Computed values

Calculations on Ti2Ni3Be [P6_3/mmc, hexagonal] (vacancy: Ti) with r²SCAN, with the LDA for the positron, unrelaxed yield a positron lifetime at the Ti vacancy of 195 ps. Calculations on Cu4Hg8Ga3RhS16 [I-4, tetragonal] with r2SCAN yield a D_calc of 6.35 g cm⁻³, a formation energy with respect to competing phases of 66 meV per atom, an E_coh of 2.90 eV per atom and a DOS at the Fermi level of 0.10 per eV per atom. Calculations on Sb5Se5S2 [P1] with r2SCAN yield a mean atomic volume of 31.2 Å³/atom. Calculations on YTiSbO6 [P-31c, trigonal] with r2SCAN yield a D_calc of 5.23 g cm⁻³, a formation energy with respect to competing phases of 19 meV per atom and an E_coh of 5.97 eV per atom. With RPBE, we obtain for the (11-21) surface of ZrSn2 [P6222] a N adsorption energy (RPBE) of -1.04 eV. As measured, BaO (Fm-3m) has a shear modulus of 36 GPa (298 K). Calculations on BaO [F-43m, cubic] with r2SCAN yield a G of 9 GPa and a Young's modulus of 25 GPa. Calculations on Fe11Si5 [Pm-3m, cubic] with r2SCAN (remark: the magnetic order is undecided) yield a net spin moment of 0.99 Bohr magnetons per atom. With HSE06, we obtain for HgIn2O4 [Fd-3m, cubic] a calculated direct band gap of 1.68 eV and a calculated Eg^SOC of 1.57 eV. With r²SCAN+rVV10, we obtain for a (201)-oriented surface of Sr2Nb5O9 [P4/mmm, tetragonal] a surface energy of 1.65 J m⁻². Calculations on a (100)-oriented surface of MgIr4B4 [P4_2/n, tetragonal] with r2SCAN yield a surface energy of 1.40 J m⁻². With r2SCAN, we obtain for HfFeAl5 [P4/mmm] a mean atomic volume of 16.0 Å³/atom. Calculations on V2Te2O9 [Fdd2, orthorhombic] with r²SCAN+rVV10 yield a ΔHf of -1.87 eV per atom. With r²SCAN+rVV10, we obtain for Sr5Cu2O8 [I4/mmm, tetragonal] a D_calc of 5.49 g cm⁻³, a formation energy with respect to competing phases of 36 meV per atom and an E_coh of 5.05 eV per atom. Calculations on a (311)-oriented surface of HfTi2 [Cmcm, orthorhombic] with r2SCAN yield a workfunction of 3.98 eV. With r2SCAN, we obtain for Mg8AlSn7As16 [I-4, tetragonal] a G of 20 GPa and a Young's modulus of 52 GPa. With r²SCAN+rVV10, we obtain for Sr3Ge2Se7 [P2_1/c, monoclinic] a G of 16 GPa and a Young's modulus of 42 GPa. With r²SCAN+rVV10, we obtain for Er4SiSe3 [I4/mmm, tetragonal] a D_calc of 8.44 g cm⁻³, a formation energy with respect to competing phases of -5 meV per atom and a DOS at the Fermi level of 0.31 per eV per atom. Calculations on a neutral O vacancy in Ni2TiO4 [P4322] with r2SCAN yield a net magnetic moment of the vacancy supercell relative to the pristine supercell of 0.00 μB. Calculations on a (100)-oriented surface of KTaSBr4 [C2, monoclinic] with HSE06, as a correction to r²SCAN+rVV10 yield an ionisation potential at the HSE06 level of 7.42 eV and a depth of the HSE06 conduction band minimum below the vacuum level of 4.59 eV. With HSE06, we obtain for PbSb4Te7 [P-3m1, trigonal] a calculated direct band gap of 0.35 eV and a calculated Eg^SOC of 0.15 eV. Calculations on Ac3SnSe2 [C2/c] with r²SCAN+rVV10 yield a minimum swap energy ΔE_swap over pairs of unlike atoms of 7.80 eV. With r²SCAN+rVV10, we obtain for Gd2ZnBi4 [P-4m2, tetragonal] a bulk modulus of 60 GPa. Calculations on Hf7Zr(CN2)4N8 [P3m1, trigonal] with r²SCANh yield a mean atomic volume of 12.3 Å³/atom. Calculations on Y3In5O12 [Ia-3d, cubic] with r2SCAN yield a net spin moment of 0.00 Bohr magnetons per atom.